DFT results

Calculations on an O atom (bonded to 2 In and 1 Zn; 2.97 Å from the defect) at an O vacancy (charge 0; the missing O was bonded to 2 Ga and 1 Zn; nearest metals Ga at 1.4 Å, Zn at 1.4 Å, Ga at 2.1 Å, Zn at 3.5 Å and Zn at 3.6 Å) in a-InGaZnO4 (cooling rate 3 K/ps) with LAK on r²SCAN geometries (remark: such values missed their lab check; a learned potential made the glass) yield an electric quadrupole coupling constant C_Q of the O-17 nucleus of 5.66 MHz.

Calculations on wurtzite GaN with Hf on 6.25% of the cation sites and compensating vacancies on 2.08% of the cation sites (stress-free, one quasi-random Ga44Hf3N48 cell) with HSE06 (remark: not checked against measurements) yield a static relative permittivity εr normal to c at constant strain of 9.66 and a static relative permittivity εr along c at constant strain of 10.99.

Calculations on the jump of one solute Mo atom into a neighboring Ru vacancy in Ru in P63/mmc (2.7 Å jump with fractional vector 1, 1, 0) with r²SCAN + a wind-force scattering model (remark: this method missed its lab check; its sign is often wrong in transition metals) yield an electron-wind parameter K = ρZ_wind for I ∥ jump vector, counted negative when the wind drives the atom along the electron flow of 163 μΩ-cm.

With r²SCAN, we obtain for a Pt_Al center in wurtzite aluminum nitride (charge -3) (remark: such values missed their lab check, which had only other elements) a ΔEB(Al 2p) w.r.t. perfect bulk (initial-state approx., 1 atom, 2.4 Å from defect center) of -1.58 eV, an initial-state Al 2p core-level binding-energy shift relative to the perfect crystal, averaged over 2 atoms 2.7 Å from the defect center of -1.60 eV, an initial-state Al 2p core-level binding-energy shift relative to the perfect crystal, averaged over 2 atoms 3.0 Å from the defect center of -1.47 eV, an initial-state Al 2p core-level binding-energy shift relative to the perfect crystal, averaged over 2 atoms 3.1 Å from the defect center of -1.59 eV, a ΔEB(Al 2p) w.r.t. perfect bulk (initial-state approx., 1 atom, 3.3 Å from defect center) of -1.65 eV and a ΔEB(Al 2p) w.r.t. perfect bulk (initial-state approx., 1 atom, 3.5 Å from defect center) of -1.54 eV.

Calculations on the gas-phase dissociative ionization e⁻ + Mg(NEt2)(OH) → Mg(NEt2) + OH⁺ + 2 e⁻ with B2GP-PLYP-D3(BJ)//ωB97X-D3(BJ) (remark: not checked against measurements) yield a thermochemical reaction threshold ΔE(0 K) of 17.64 eV.

Calculations on the homogeneous gas-phase protolytic reaction between SiH2Cl2 and CH3CH(CH3)OH producing SiHCl2OCH(CH3)2 and H2 with ωB97M-V//ωB97X-D3(BJ) yield an enthalpy of reaction at 298 K of -112.7 kJ mol⁻¹, a Gibbs free energy of reaction at 100 °C and 1 bar of -92.6 kJ mol⁻¹, a Gibbs free energy of reaction at 200 °C and 1 bar of -86.8 kJ mol⁻¹, a Gibbs free energy of reaction at 300 °C and 1 bar of -81.1 kJ mol⁻¹ and a Gibbs free energy of reaction at 400 °C and 1 bar of -75.6 kJ mol⁻¹.

With transition-state theory on r²SCAN+rVV10, we obtain for HfCl4 adsorbed on a full inhibitor layer of acetic acid (bound by AcOH + OH* → C2H3O2* + H2O; 0.7 per nm²) on methylated a-SiO2 representing SiOCH, with surface densities of 2.8 nm⁻² for Si-CH3 and 1.4 nm⁻² for OH (1.45 nm² cell, gas at 10 Pa) (remark: not checked against measurements; one patch of a glass that a learned potential made; the slab may have a lower form; with estimated vibrations) a common logarithm of the fraction of sites occupied by the intact molecule at equilibrium at 250 °C, disregarding reactions of -3.5.

Calculations on the electron-induced dipolar dissociation of gaseous GeF3Br into F⁻ and GeF2Br⁺ with CCSD(T)//ωB97X-D3(BJ) (remark: not checked against measurements) yield a thermochemical reaction threshold ΔE(0 K) of 11.08 eV.